alpha-Al₂O₃, C-C pair (C_O–C_O), charge -2, C1 symmetry, local vibrational mode: the 2nd highest of 2 found about its light atoms, shared by the defect's C and C; r²SCAN; proportion of the vibrational mode's kinetic energy carried by the defect C with the smaller separation from its closest Al: 0.52; mode kinetic energy fraction on the defect C with the longer nearest-neighbor C–Al distance: 0.20; squared amplitude of the normalized mass-weighted eigenvector on an O atom close to the defect: 0.10; modal KE fraction (Al neighbour, 1.89 Å from defect C): 0.05; angle between the c axis and the displacement of the defect C atom with the shorter nearest-Al distance: 53 °
MgO, N-Na pair (N_O–Na_Mg), charge +3, C1 symmetry, local vibrational mode: the 3rd highest of 3, mainly a stretch of Mg-N; r²SCAN (remark: may lie within the host's longitudinal optical band); kinetic energy fraction of the mode localized on a Mg neighbor at 1.96 Å from the defect N: 0.27; fractional contribution of a nearby oxygen atom to the kinetic energy of the mode (greater of 2 such contributions): 0.24; fractional contribution of the defect's nitrogen atom to the kinetic energy of the mode: 0.21; squared amplitude of the normalized mass-weighted eigenvector on a nearby O atom (smaller value of 2 such atoms): 0.08; displacement angle θ relative to ⟨111⟩ (defect N): 5 °
ferroelectric orthorhombic HfO₂, C-H pair (C_O–Hᵢ), charge -3, at a 4-fold site of O, C1 symmetry, local vibrational mode: the highest of 4; r²SCAN; fractional contribution of the defect's hydrogen atom to the kinetic energy of the mode: 0.98
GaN, H-N pair (Hᵢ–Nᵢ), charge 0, C1 symmetry, local vibrational mode: the 6th highest of 8, mostly of atoms other than the defect's H and N; r²SCAN (remark: may lie within the host's longitudinal optical band); modal KE fraction (N neighbour, 1.02 Å from defect H): 0.63; squared amplitude of the normalized mass-weighted eigenvector on a N atom close to the defect: 0.13; fractional contribution of the defect's hydrogen atom to the kinetic energy of the mode: 0.03; squared amplitude of the normalized mass-weighted eigenvector on a Ga atom close to the defect: 0.03
β-Si₃N₄, N self-interstitial, charge 0, C1 but nearly Cs symmetry, local vibrational mode: the 2nd highest of 2, an asymmetric Si-N-Si stretch, in a phonon gap; r²SCAN; fraction of the mode's kinetic energy on one N atom 1.32 Å from the defect N atom: 0.34; fractional contribution of the defect's nitrogen atom to the kinetic energy of the mode: 0.25; kinetic energy fraction of the mode localized on a Si neighbor at 1.82 Å from the defect N: 0.14; kinetic energy fraction of the mode localized on a Si neighbor at 1.68 Å from the defect N: 0.07; vibration angle of the defect's N atom with respect to the c-axis: 89 °
Si, C-O pair (Cᵢ–Oᵢ), charge +1, Cs symmetry, local vibrational mode: the 2nd highest of 4; r²SCAN; fractional contribution of the defect's carbon atom to the kinetic energy of the mode: 0.71; kinetic energy fraction of the mode localized on a Si neighbor at 1.79 Å from the defect C: 0.19; kinetic energy fraction of the mode localized on a Si neighbor at 1.77 Å from the defect O: 0.08; displacement angle θ relative to ⟨100⟩ (defect C): 20 °
4H-SiC, N-N pair (Nᵢ–Nᵢ), 4H polytype, charge -2, Cs symmetry, local vibrational mode: the 5th highest of 6 found about its light atoms, in a phonon gap; r²SCAN (remark: further local modes may be missing); greater of the fractional contributions to the mode kinetic energy from the 2 Si neighbours 1.85 Å away from the N of the defect: 0.03; lower of the kinetic energy distribution (KED) fractions for the 2 silicon atoms 1.85 Å from the defect's nitrogen: 0.02; fractional contribution of a nearby carbon atom to the kinetic energy of the mode (3rd highest of 3 such contributions): 0.02
ordered Hf₀.₅Zr₀.₅O₂ in Pc, C-Mg pair (C_O–Mg_Hf), polar orthorhombic phase, Hf and Zr in alternate (001) planes, charge +2, at a 3-fold site of O, C1 symmetry, local vibrational mode: the highest of 3, mainly a stretch of O-C; r²SCAN; fractional contribution of the defect's carbon atom to the kinetic energy of the mode: 0.61; modal KE fraction (O neighbour, 1.30 Å from defect C): 0.33; modal KE fraction (O neighbour, 1.32 Å from defect C): 0.05
α-quartz SiO₂, C-Ge pair (C_O–Ge_Si), charge 0, C1 symmetry, local vibrational mode: the only one, an asymmetric Si-C-Ge stretch, in a phonon gap; r²SCAN; fractional contribution of the defect's carbon atom to the kinetic energy of the mode: 0.68; kinetic energy fraction of the mode localized on a Si neighbor at 1.80 Å from the defect C: 0.12; squared amplitude of the normalized mass-weighted eigenvector on an O atom close to the defect: 0.07; kinetic energy fraction of the mode localized on a Ge neighbor at 1.86 Å from the defect C: 0.03; vibration angle of the defect's C atom with respect to the c-axis: 56 °
InGaZnO₄ in P2/m, Si-O pair (Si_Ga–Oᵢ), Ga and Zn ordered in rows, charge -1, C1 symmetry, local vibrational mode: the 3rd highest of 4; r²SCAN; modal KE fraction (O neighbour, 1.70 Å from defect Si): 0.42; fractional contribution of the defect's silicon atom to the kinetic energy of the mode: 0.18; modal KE fraction (O neighbour, 1.66 Å from defect Si): 0.11; fractional contribution of the defect's oxygen atom to the kinetic energy of the mode: 0.08; modal KE fraction (O neighbour, 1.72 Å from defect Si): 0.07; squared amplitude of the normalized mass-weighted eigenvector on an O atom close to the defect: 0.05
baddeleyite (ZrO₂), F-H pair (Fᵢ–Hᵢ), charge 0, C1 symmetry, local vibrational mode: the highest of 2, mainly a stretch of O-H; r²SCAN (remark: the structure may be metastable in r2SCAN); fractional contribution of the defect's hydrogen atom to the kinetic energy of the mode: 0.94; modal KE fraction (O neighbour, 0.97 Å from defect H): 0.06
bixbyite In2O3 in Ia-3, Si on In's site, charge +1, S6 symmetry, local vibrational mode: the 3rd highest of 3 found about its light atoms, mostly of atoms other than the defect's Si, 2-fold degenerate, in a phonon gap; r²SCAN (remark: further local modes may be missing; may lie within the host's longitudinal optical band); fractional contribution of the defect's silicon atom to the kinetic energy of the mode: 0.06; mode kinetic energy fraction on the top contributor of 4 nearby In atoms: 0.04; fractional contribution of a nearby indium atom to the kinetic energy of the mode (2nd highest of 4 such contributions): 0.04; fractional contribution of a nearby indium atom to the kinetic energy of the mode (3rd highest of 4 such contributions): 0.02; normalized kinetic energy distribution (KED) weight of the In atom contributing 4th most to the mode out of 4 nearby: 0.02
β-Ga₂O₃, N at an interstitial site, charge +2, C1 symmetry, local vibrational mode: the highest of 2, mainly a stretch of O-N; r²SCAN; fractional contribution of the defect's nitrogen atom to the kinetic energy of the mode: 0.59; modal KE fraction (O neighbour, 1.30 Å from defect N): 0.37; modal KE fraction (O neighbour, 1.39 Å from defect N): 0.04